First-principles data

- barium nickel phosphide (BaNi4P2) [R-3m]: DFT (r2SCAN) absorptive part of the interband relative permittivity at 3 eV 8.9, absorptive part of the interband relative permittivity at 5 eV 5.8
- Zr4Zn3 [P6/mmm]: DFT (r2SCAN) formation energy -0.26 eV/atom